Simulation summary

Compound & Space group & Theory & Enthalpy of formation [eV/atom] \\
\hline
Ag₃NbI₂F₆ & #12 & r2SCAN & -2.0 \\
C₁₃H₁₀FNO₄S & #7 & r²SCAN+rVV10 & -0.2 \\
Rb3CuMg2Br9 & C2/m & r²SCAN+rVV10 & -1.5 \\
Ba-Sr-Ag-In compound Ba₃Sr₃Ag₂In & #189 & r2SCAN & -0.2 \\
Rb₂WBr₄Cl₂ & #12 & r²SCAN+U+rVV10 & -1.4 \\
thallium scandium chromium selenide (Tl₃ScCr₂Se₆) & #12 & r2SCAN & -0.9 \\
titanium oxide (Ti₂O) & #58 & r2SCAN & -2.0 \\
scandium ruthenium antimonide (ScRuSb) & #189 & r2SCAN & -0.7 \\
silver niobium chloride (AgNbCl₆) & #12 & r²SCAN+rVV10 & -1.3 \\
La₅CO₄ & #87 & r2SCAN & -2.5 \\
Sr-La-Mg-In compound SrLaMgIn & #216 & r2SCAN & -0.4 \\
CeIn2GaI6 & R3 & r²SCAN+U & -0.9 \\
Mo-Co-Ni compound Mo₂CoNi & #47 & r2SCAN & 0.1 \\
thallium gallium bromide (Tl₅GaBr₆) & #12 & r²SCAN+rVV10 & -0.8 \\
GdBe₂B₄O₈(BO₃) & #33 & r2SCAN & -2.9 \\
lutetium thorium sulfide (LuThS₂) & #166 & r2SCAN & -2.1 \\